Simulation summary

With PBE0-D3(BJ), we obtain for the gas-phase reaction MgCp(vinyl) → MgCp + vinyl (remark: not checked against measurements) a bond dissociation enthalpy at 298 K of 286.6 kJ/mol and a reaction entropy at 298 K and 1 bar of 143 J/(mol K). With r2SCAN with HSE06 band edges, we obtain for a substitutional ruthenium impurity at the zirconium site in monoclinic zirconium(IV) oxide a zero phonon line (hole capture at charge -1) of 2.89 eV, a relaxation energy (hole capture at charge -1) of 0.73 eV, a mean phonon energy (hole capture at charge -1) of 70 meV, a lower bound on the Huang Rhys factor (hole capture at charge -1) of 10.3, a classical barrier to nonradiative capture (hole capture at charge -1) of 1.60 eV and an emission width at 300 K (hole capture at charge -1) of 0.57 eV. Calculations on gaseous Mn(OH) (name: hydroxomanganese) with binary-encounter-Bethe (BEB) theory on Hartree-Fock orbitals with an ωB97M-V threshold (remark: not checked against measurements; Hartree-Fock's electronic state may differ from DFT's) yield an electron-impact ionization rate coefficient (Maxwellian electrons, kT = 2 eV) of 5.2e-16 m³/s, an electron-impact ionization rate coefficient (Maxwellian electrons, kT = 3 eV) of 2.7e-15 m³/s, an electron-impact ionization rate coefficient (Maxwellian electrons, kT = 5 eV) of 1.2e-14 m³/s and an electron-impact ionization rate coefficient (Maxwellian electrons, kT = 10 eV) of 4.7e-14 m³/s. Calculations on interstitial O near the a-HfO2/a-In3GaZn2O8 interface (1.8 Å into the amorphous In3GaZn2O8 from interface 1, bonded to 1 Hf + 1 O at charge +2, bonded to 1 Hf + 2 Zn at charge -2) with HSE (remark: one site in one model; a metastable level; the glass itself may hold the carrier; its depth differs with its charge; this method missed its lab check) yield a transition level above valence band of amorphous HfO2 (+1/0) of 0.83 eV, a transition level below conduction band of amorphous HfO2 (+1/0) of 4.72 eV, a transition level above valence band of amorphous In3GaZn2O8 (0/-1) of 2.02 eV, a transition level below conduction band of amorphous In3GaZn2O8 (0/-1) of 0.24 eV, a transition level above valence band of amorphous HfO2 (0/-1) of 2.36 eV and a transition level below conduction band of amorphous HfO2 (0/-1) of 3.19 eV. With r2SCAN+rVV10, we obtain for a surface Zn atom (bonded to 5 O; 1.2 Å below the adsorbate-free surface's top heavy atom; one of 2 alike) beside reacted EtSH (split into C2H5S (on Zn) and H (on O)) on hydroxylated (0001) slab of wurtzite ZnO (bridging OH: 5.6 nm⁻²) (coverage 0.92 per nm²) (remark: the slab has an unscreened polarization field; other products may be lower) a shortest bond length Zn-O of 1.99 Å and a longest bond length Zn-O of 2.18 Å. Calculations on (cyclopentadienyl)tris(dimethylamido)hafnium adsorbed on a full inhibitor layer of (dimethylamino)trimethylsilane (bound by SiMe3(NMe2) + H* → SiC3H9* + C2H7N; 2.5 per nm²), less one molecule per cell, on OH-terminated amorphous HfO2 (6.7 OH nm⁻²) (1.19 nm² cell) with optB88-vdW//r2SCAN+rVV10 (remark: not checked against measurements; one patch of a glass that a learned potential made) yield a molecular adsorption energy (negative if bound) of -1.40 eV. Calculations on the 180-degree domain wall lying in (010) in ferroelectric Pca21 Zr0.986Si0.014O2 (with the tetragonal pattern kept and the polar layers in register, one random arrangement of 216 sites) with LDA on r2SCAN+rVV10 geometries (remark: not checked against measurements; a lower form on the path isn't counted) yield a wall energy of 245 mJ/m². Calculations on the reaction OH* + BuSH → SBu* + H2O (BuSH = butanethiol) on OH-terminated amorphous InGaZnO4 (6.9 OH nm⁻²) (1.16 nm² cell) with optB88-vdW//r2SCAN+rVV10 (remark: r2SCAN+rVV10 missed its lab check on barriers; one patch of a glass that a learned potential made; the slab has a lower form) yield an activation barrier (from the adsorbed state) of 0.35 eV and a transition-state energy (relative to the separated reactants) of -0.69 eV. With rev-vdW-DF2//r2SCAN+rVV10, we obtain for a full inhibitor layer of (dimethylamino)dimethyl(octyl)silane (bound by SiMe2(nOct)(NMe2) → SiC11H26N* + CH3*) on bare W(110) slab (1.48 nm² cell, 1.3 molecules per nm²) (remark: r2SCAN+rVV10 missed its lab check on layers' densities and losses; this form may be reached only by further steps) a mean reaction energy per molecule of -2.80 eV and a reaction energy of putting back the most weakly held molecule of -2.47 eV. With B3LYP-D4/C-PCM with no outer waters, we obtain for aqueous [Zn(NO2)(H2O)4]⁺ (distorted octahedral, singlet, ligand bound by 2 O; ligand, in any protonation state: nitrite) a shortest bond length from Zn to the ligand's O of 2.190 Å, a longest bond length from Zn to the ligand's O of 2.232 Å, a shortest bond length from Zn to water of 2.085 Å and a longest bond length from Zn to water of 2.131 Å. With r2SCAN+rVV10, we obtain for one Ar atom in OSG (SiCOH) with one methyl group per Si atom (modeled as Si22C22O33H66) (at one cell's bottleneck, centred 1.66 Å from the nearest atom of the undisturbed glass, closest contact Ar to H 2.53 Å, at the transition state) (remark: the glass is a bond-switching model; the gas only turns or shifts at the saddle; one of the path's saddles is unconfirmed, so the barrier may be too low) a Bader charge of Ar of -0.01 e, a largest displacement of an atom of the glass of 1.01 Å and a strain energy of the glass of 0.22 eV. With r2SCAN with spin–orbit coupling, we obtain for ZrNiAl intermetallic (P-62m) (r2SCAN structure) a mean Fermi velocity of 3.97 ×10⁵ m/s. Calculations on the reaction CH3C(CH2)NH2* → CH2C(CH2)NH2* + H* on Si-terminated CoSi2(111) with rev-vdW-DF2 (remark: not checked against measurements) yield a reaction energy (each species adsorbed separately) of -0.12 eV. Calculations on gaseous Ir(OOH)(CO)2 with ωB97X-D3(BJ) yield a dipole moment of 2.22 D. With ωB97M-V//ωB97X-D3(BJ), we obtain for the gas-phase dissociative ionization e⁻ + tfac → CH3C(O)CHCO⁺ + CF3 + 2 e⁻ (parent molecule: the neutral radical of the trifluoroacetylacetonato ligand) (remark: not checked against measurements) a thermochemical threshold energy at 0 K of 10.70 eV. With RPBE//rev-vdW-DF2, we obtain for *CH2NC(CH3)NC + *O → *CHNC(CH3)NC + *OH on Rh(111) an activation barrier from the separately adsorbed reactants of 1.10 eV. With r2SCAN+rVV10, we obtain for an Ir adatom on Ir(111) a distance to the nearest Ir atom (at its lowest site) of 2.44 Å, a height above the clean surface's outermost atom (at its lowest site) of 1.83 Å, a Bader charge (at its lowest site) of -0.06 e, a magnitude of its Hirshfeld spin moment (at its lowest site) of 0.94 μB and an energy in the hcp hollow less that in the fcc hollow of -0.077 eV. Calculations on a 6-atom Ti cluster on monolayer WSe2 (unreacted with the surface) with r2SCAN+rVV10 (remark: this method missed its lab check; rests on an intact structure that is metastable against reacting with the surface; the program warned about an electronic state; the flat form isn't level) yield an energy of the heaped or upright form less the flat-lying form of -1.31 eV. Calculations on lithium in an interstitial position in zinc-blende indium monophosphide (in the lowest form on its migration path) with GGA-PBEsol (remark: the same calculation in r2SCAN missed its lab check) yield a relaxation volume (charge +1, Fermi level at the valence band top) of 8.5 Å³ and a relaxation volume (charge +1, Fermi level at the conduction band bottom) of 21.4 Å³. With r2SCAN on r2SCAN+rVV10 geometries, we obtain for a surface Mg atom (bonded to 5 O, and to O of the adsorbate; 1.1 Å below the adsorbate-free surface's top heavy atom; one of 3 alike) beside the adsorbed product of the step OH* + CF3COOH → O2CCF3* + H2O on (111) facet of MgO, hydroxylated to 13.1 bridging OH per nm² (coverage 1.09 per nm²) (remark: the product may have lower forms) a Bader charge of Mg (ground state) of 1.67 e, a Bader charge of Mg (with the core hole, counting its charge) of 2.32 e and a range of the initial-state Mg 2p3/2 shifts over the like atoms (highest less lowest) of 0.17 eV. With HSE06 on r2SCAN geometries, we obtain for K_i in amorphous CaMgSi2O6 (Fermi level at mid-gap) (remark: not checked against measurements; a learned potential made the glass) a most stable charge state of 1 e. Calculations on the etch step *ReCl3 + *Cl → ReCl4(g) (the Re is an adatom, and takes Cl from the terrace) on Re(0001) with 5.7 Cl per nm² on its terrace (1.05 nm² cell) with rev-vdW-DF2//r2SCAN+rVV10 (remark: not checked against measurements) yield a reaction energy (to the adsorbed products, before desorption) of 0.02 eV and a reaction energy (to the adsorbed product in its lowest form found) of -0.33 eV. With r2SCAN+rVV10, we obtain for the reaction GeH3* → GeH* + H2(g) (elimination from an adsorbed fragment; the group's H leaves with one of its own H atoms) at the two atoms of one dimer (Ge-GeH3 and Ge-H) on H-terminated Ge(001)-(2×1) except at the reaction site (2.56 nm² cell) (remark: the surface rearranged as it relaxed) a H-H distance at the transition state (a bond that the reaction forms) of 1.23 Å, a Ge-H distance at the transition state (a bond that the reaction breaks, shorter of two) of 1.64 Å, a Ge-H distance at the transition state (a bond that the reaction breaks, longer of two) of 1.76 Å and a lower bound on the transition state's imaginary frequency of 934 cm-1. With r2SCAN+rVV10//rev-vdW-DF2, we obtain for *CH3N(CH3)CH2C(CH2)O + *O → *CH3N(CH3)CHC(CH2)O + *OH on Cu(111) (remark: the same calculation in rev-vdW-DF2 missed its lab check) an activation barrier from the separately adsorbed reactants of 0.88 eV. Calculations on a random O atom in amorphous InGaZnO_x (In/Ga/Zn molar ratio 1/3/2) (defect-free) with LAK with a full core hole on r2SCAN geometries (remark: such values missed their lab check; a learned potential made the glass) yield an onset of the O K-edge absorption (where the cross-section reaches 0.25 Mb, with 1 eV broadening, calibrated to ZnO's measured peak, mean over 32 sites) of 532.29 eV, an onset of the O K-edge absorption (where the cross-section reaches 0.25 Mb, with 1 eV broadening, calibrated to ZnO's measured peak, lowest of 32 sites) of 531.23 eV, an onset of the O K-edge absorption (where the cross-section reaches 0.25 Mb, with 1 eV broadening, calibrated to ZnO's measured peak, highest of 32 sites) of 533.26 eV, a scatter (1σ) of the onset of the O K-edge absorption (over 32 sites) of 0.52 eV, an onset of the O K-edge absorption (where the cross-section reaches 0.25 Mb, with 1 eV broadening, calibrated to ZnO's measured peak, mean over the 8 sites where it's bonded to 2 Ga and 1 Zn) of 532.50 eV and an onset of the O K-edge absorption (where the cross-section reaches 0.25 Mb, with 1 eV broadening, calibrated to ZnO's measured peak, mean over the 6 sites where it's bonded to 3 Ga) of 532.91 eV. With harmonic transition-state theory on RPBE//rev-vdW-DF2, we obtain for the reaction Rh(acac)* → Rh* + acac* on Si-terminated MnP-type RhSi(011) (axes b < a < c) (acac: acetylacetonate) (remark: the saddle is mainly another motion than the bond's breaking) a log10 of the forward rate constant in s⁻¹ (200 °C) of 1.6, a log10 of the forward rate constant in s⁻¹ (300 °C) of 3.5, a log10 of the forward rate constant in s⁻¹ (400 °C) of 4.9 and a log10 of the backward rate constant in s⁻¹ (300 °C, per site at unit coverages) of 13.1. With GGA-PBEsol, we obtain for C at the asymmetric 35.4° grain boundary (1 -4 1)/(-11 -4 5) (Σ27) in bcc Mo (lowest arrangement found, 3.17 solute atoms per nm²) (remark: not checked against measurements; the solute changed the boundary's structure) a segregation energy from its most stable site in bulk Mo (negative if bound) (mean per solute atom) of -2.40 eV. With B2GP-PLYP-D3(BJ)//ωB97X-D3(BJ), we obtain for the gas-phase dissociative electron attachment e⁻ + IrCp(PF3) → Ir(PF3)⁻ + Cp (remark: not checked against measurements; a ground state's spin is unsure) a thermochemical threshold energy at 0 K of 1.87 eV. With r²SCAN, we obtain for a substitutional zirconium impurity at the silicon site in β-trisilicon tetranitride (charge 0) a Bader charge of N (mean over 4 atoms 2.0 Å from the defect's centre) of -2.13 e, a Bader charge of N (one atom 2.8 Å from the defect's centre) of -2.31 e, a Bader charge of Si (mean over 3 atoms 3.0 Å from the defect's centre) of 3.09 e, a Bader charge of Si (mean over 2 atoms 3.1 Å from the defect's centre) of 3.08 e, a Bader charge of N (one atom 3.2 Å from the defect's centre) of -2.31 e and a Bader charge of Si (mean over 3 atoms 3.2 Å from the defect's centre) of 3.09 e. With r2SCAN+rVV10, we obtain for a ferroelectric o-phase (Pca21) HfO2 (111) layer between two grounded N-terminated WN (0001) contacts (6 cation planes thick, NiAs-type WN strained to fit the film, abrupt single-domain model, polarization counted from cubic fluorite, at the interface that the polarization points away from) (remark: not checked against measurements; the electrode is strained by up to 5.0%; an electrode reconstructed) a distance from the film's outermost cations to the electrode's first plane of 3.57 Å, a buckling of the electrode's first plane of 0.11 Å, a Bader charge of the nearer half of the electrode of 0.96 e/nm², a mean Bader charge of the film's outermost O of -1.27 e and a greatest height of the film's O beyond its outermost cations of 1.16 Å. Calculations on gaseous AlH(NHtBu)⁻ (anion of: (tert-butylamido)hydridoaluminium) with ωB97M-V//ωB97X-D3(BJ) yield a ground-state spin multiplicity of 1. With LAK, we obtain for LaZnGa intermetallic (P63/mmc) (r2SCAN structure) a product ρλ of resistivity and mean free path (constant mean free path, along a) of 28.7 ×10⁻¹⁶ Ω m², a product ρλ of resistivity and mean free path (constant mean free path, along c) of 39.5 ×10⁻¹⁶ Ω m² and a product ρλ of resistivity and mean free path (constant mean free path, from the conductivity's mean over directions) of 31.6 ×10⁻¹⁶ Ω m².